{"compound": "splitting of chemisorbed AlH₃F into adsorbed AlH₂F and a hydrogen adatom on Al-terminated Al₃Ta(110)", "method": "optB88-vdW//rev-vdW-DF2", "remark": "the same calculation in rev-vdW-DF2 missed its lab check; only an estimate, as no saddle converged; the top lies below the separated reactants or products", "reaction barrier measured from the adsorbed reactant [eV]": -0.07}
{"compound": "splitting of chemisorbed AlH(CH₃)Cl into adsorbed Al(CH₃)Cl and a hydrogen adatom on Al-terminated RuAl(100)", "method": "r2SCAN+rVV10//rev-vdW-DF2", "remark": "the same calculation in rev-vdW-DF2 missed its lab check", "reaction barrier measured from the adsorbed reactant [eV]": 1.25, "transition-state level on the energy profile, with the gas-phase reactant as zero [eV]": -1.24}
{"compound": "splitting of chemisorbed CH₃CC into adsorbed CH₂CC and a hydrogen adatom on Si-terminated NbSi₂(101̄2)", "method": "RPBE//rev-vdW-DF2", "reaction barrier measured from the adsorbed reactant [eV]": 1.36}
{"compound": "the reaction SiH2I2* → SiH2I* + I* on Si/Ti-terminated C54-TiSi2(131) (axes a < b < c)", "method": "optB88-vdW//rev-vdW-DF2", "remark": "the same calculation in rev-vdW-DF2 missed its lab check; an adsorbate has partly split; it probably has a faster way to split", "reaction barrier measured from the adsorbed reactant [eV]": 0.10}
{"compound": "Ti(C₂H₄)F₃* → TiF₃* + C₂H₄* reaction on aluminum-terminated γ-TiAl(110)", "method": "rev-vdW-DF2", "remark": "this method missed its lab check", "reaction barrier measured from the adsorbed reactant [eV]": 0.81}
{"compound": "SiBr(CH₃)₃* dissociation into SiBr(CH₃)₂* and CH₃* on Mo(110)", "method": "RPBE//rev-vdW-DF2", "remark": "the path may rise further; only an estimate, as no saddle converged; further bonds break past the saddle; the reactant is unbound in this method, so this means little; the top lies below the separated reactants or products", "reaction barrier measured from the adsorbed reactant [eV]": 0.63}
{"compound": "the reaction CH3C* → CH2C* + H* on Si-terminated TiSi(210) (axes b < c < a)", "method": "r2SCAN+rVV10//rev-vdW-DF2", "remark": "the same calculation in rev-vdW-DF2 missed its lab check", "reaction barrier measured from the adsorbed reactant [eV]": 0.68}
{"compound": "MoN(CO)* → Mo(CO)* + N* on the Mo/N-terminated β-Mo₂N(001) surface", "method": "optB88-vdW//rev-vdW-DF2", "remark": "the same calculation in rev-vdW-DF2 missed its lab check; the saddle has no imaginary mode on a rigid slab", "reaction barrier measured from the adsorbed reactant [eV]": 0.71}
{"compound": "CHNH* dissociation into CH* and NH* on Co(0001)", "method": "RPBE//rev-vdW-DF2", "remark": "the saddle has no imaginary mode on a rigid slab", "reaction barrier measured from the adsorbed reactant [eV]": 0.85}
{"compound": "decomposition of surface-bound SiF₄ to surface-bound SiF₃ and fluorine adatom on Ir(111)", "method": "optB88-vdW//rev-vdW-DF2", "remark": "the same calculation in rev-vdW-DF2 missed its lab check", "reaction barrier measured from the adsorbed reactant [eV]": 1.00, "transition-state level on the energy profile, with the gas-phase reactant as zero [eV]": 0.70}
{"compound": "the reaction CHCHC* → CHC* + CH* on Ru(0001)", "method": "optB88-vdW//rev-vdW-DF2", "remark": "the same calculation in rev-vdW-DF2 missed its lab check", "reaction barrier measured from the adsorbed reactant [eV]": 0.96}
{"compound": "the reaction AlH2(CH3)* → AlH(CH3)* + H* on Al/Ni-terminated NiAl(110)", "method": "RPBE//rev-vdW-DF2", "remark": "the top lies below the separated reactants or products", "reaction barrier measured from the adsorbed reactant [eV]": -0.01, "transition-state level on the energy profile, with the gas-phase reactant as zero [eV]": -1.60}